DFT results

Formula & Space group & Case & Functional & Remark & Result \\
\hline
TiSi$_2$ (titanium disilicide) & Fddd & Ga randomly substituted for Si, 4% of Si sites, equivalent to 2.9 per 100 total lattice sites & GGA-PBEsol & - & Fermi-level DOS per atom 0.40 states/(eV atom) \\
TaSi$_2$ (tantalum disilicide) & P6$_2$22 & self-supporting film (orientation (10$\bar{1}$1), thickness 0.78 nm), atomic layers: 20, termination: Si on both faces, as-cut spacing to next Si layer: 0.67 Å & PBEsol on rescaled r2SCAN geometries & - & Fermi-level DOS per atom 0.475 states/(eV atom) \\
RuSi (ruthenium monosilicide) & Pm$\bar{3}$m & C randomly substituted for Ru, 12% of Ru sites, equivalent to 6.1 per 100 total lattice sites & r2SCAN on PBEsol geometries & the lattice partly rebuilt itself on relaxing & Fermi-level DOS per atom 0.20 states/(eV atom) \\
Re (rhenium) & P6$_3$/mmc & self-supporting film (orientation (0001), thickness 1.12 nm), 5-layer slab & PBEsol on rescaled r2SCAN geometries & - & Fermi-level DOS per atom 0.813 states/(eV atom) \\
Cu (copper) & Fm$\bar{3}$m & Sb randomly substituted for Cu, c = 12.0/100 per lattice site & GGA-PBEsol & the lattice partly rebuilt itself on relaxing; a cell changed shape, which a film might not allow & Fermi-level DOS per atom 0.30 states/(eV atom) \\
Ti$_{54}$W$_{36}$N$_{10}$ with an amorphous structure & - & formed by rapid cooling of the melt & GGA-PBEsol & a learned potential made the glass & DOS(E$_F$) 0.95 states/(eV atom) \\
Au (gold) & Fm$\bar{3}$m & self-supporting film (orientation (111), thickness 0.71 nm), slab of 3 atomic layers, ordered O adlayer (6.8 atoms/nm²) on the top surface & r²SCAN & partly reconstructed from the ideal cut; the adsorbed layer is unstable against desorbing as molecules & Fermi-level DOS normalized per conductor atom 0.301 states/(eV atom) \\
Mo$_3$Si (trimolybdenum silicide) & Pm$\bar{3}$n & self-supporting film (orientation (110), thickness 1.12 nm), 13-atomic-layer slab with two Si-terminated surfaces & PBEsol on rescaled r2SCAN geometries & - & Fermi-level DOS per atom 0.502 states/(eV atom) \\
W (tungsten) & Im$\bar{3}$m & Re randomly substituted for W, c = 25.0/100 per lattice site & r2SCAN on PBEsol geometries & - & Fermi-level DOS per atom 0.63 states/(eV atom) \\
NiAl (nickel monoaluminide) & Pm$\bar{3}$m & Ag randomly substituted for Al, 24% of Al sites, equivalent to 11.8 per 100 total lattice sites & LDA on PBEsol geometries & - & Fermi-level DOS per atom 0.48 states/(eV atom) \\
Mo$_{48}$Si$_{12}$O$_{40}$ with an amorphous structure & - & formed by rapid cooling of the melt & GGA-PBEsol & its elements have begun to separate, so it may depend on the cell's size; a learned potential made the glass & DOS(E$_F$) 0.39 states/(eV atom) \\
CoSi & P213 & randomly placed Si vacancies, 6.2 per 100 lattice sites, or 12% of the Si sites, begun with parallel moments & LDA on PBEsol geometries & not fully relaxed & Fermi-level DOS per atom 0.81 states/(eV atom) \\
NbAs & I41md & free-standing 2.95 nm thick (001) film, 20 atomic layers, unlike faces with the top one Nb-terminated, with 8.3 H atoms/nm² adsorbed in an ordered layer on the top face & PBEsol on rescaled r2SCAN geometries & functionals differ widely on its moments & Fermi-level DOS normalized per conductor atom 0.281 states/(eV atom) \\
Al3 Cu2 & P$\bar{3}$m1 & free-standing [0001] NW (diameter 0.43 nm), Al$_3$Cu$_2$ per period, 5 atoms in total & r²SCAN & - & Fermi-level DOS per atom 0.625 states/(eV atom) \\
Mo & Im-3m & randomly placed S atoms on Mo sites, 6.0 per 100 lattice sites & LDA on PBEsol geometries & - & Fermi-level DOS per atom 0.65 states/(eV atom) \\
PdSi & Pnma & free-standing 0.97 nm diameter [100] nanowire, 28 atoms per repeat, as Pd14Si14 & r²SCAN & partly reconstructed from the ideal cut & Fermi-level DOS per atom 0.178 states/(eV atom) \\